[GGA-PBEsol] chalcopyrite GaAlAs2 in I-42d: total-energy difference E − E_P4̄m2 = -0.57 meV/atom
[GGA-PBEsol] tetragonal Cd₂SSe in I4̄2d: total-energy difference E − E_P4̄m2 = -3.21 meV/atom
[LDA] MgHgS2 in Pmc21: total-energy difference E − E_P4̄m2 = -0.68 meV/atom
[MS2] chalcopyrite GaAlP₂: total-energy difference E − E_P4̄m2 = -0.42 meV/atom